Calculated properties

## AsGaInSb [#9]
r²SCAN results
density: 5.553 g/cm³
mean distance to the nearest neighbour: 2.566 Å
lattice constant a: 8.671 Å
lattice constant b: 8.670 Å
lattice constant c: 7.424 Å
β of the conventional cell: 125.2 °

## magnesium telluride [#166], biaxial ε_∥ = -0.5%, (0001) plane
HSE06+D3(BJ) results
remark: without LO-TO splitting
highest zone-center phonon: 277 cm-1

## antiperovskite BiMg3N
PBEsol results
elastic constant C44: 68.17 GPa
Poisson's ratio (Hill average): 0.201
longitudinal speed of sound in a polycrystal: 5.162 km/s
transverse speed of sound in a polycrystal: 3.158 km/s
elastic Debye temperature: 403.9 K

## CdCu2SSe3Si [#8], +0.8% axial strain in the [100] direction
TM results
uniaxial stress, positive in tension: 0.475 GPa

## Lu2ZrO5 [C2/c]
r2SCAN+rVV10 results
electron effective mass: 2.05 m_e

## Pb3SSe2 [P-3m1]
HSE06 results
theoretical band gap: 0.8 eV

## B2Co3Sc [#191], +3% axial strain in the [11-20] direction
MACE-MPA-0 (machine-learned potential) results
lowest optical phonon at the zone centre (negative if imaginary): 144.7 cm⁻¹

## cubic boron monoarsenide, biaxial ε_∥ = -1%, (110) plane
HSE06 results
lowest optical phonon at the zone centre (negative if imaginary): 726.4 cm⁻¹

## CaCl2N2 [#12]
G0W0+BSE results
energy of the lowest bright exciton: 8.047 eV
refractive index at 589 nm with excitons: 1.550

## Br6Cu2Te [#148], +1.2% axial strain in the [1-100] direction
HSE06+D3 results
remark: doubtful: the cell may not be fully relaxed
volume: 30 Å³/atom

## KLiO6Ta2 [#25]
PBEsol results
lattice constant a: 3.971 Å
lattice constant b: 7.938 Å
lattice constant c: 3.985 Å
density: 6.662 g/cm³
mean distance to the nearest neighbour: 2.028 Å

## Cd3Mg2Se2Te4Zn [#5]
PET-OMat-S (machine-learned potential) results
transverse speed of sound in a polycrystal: 1.784 km/s
elastic Debye temperature: 187.2 K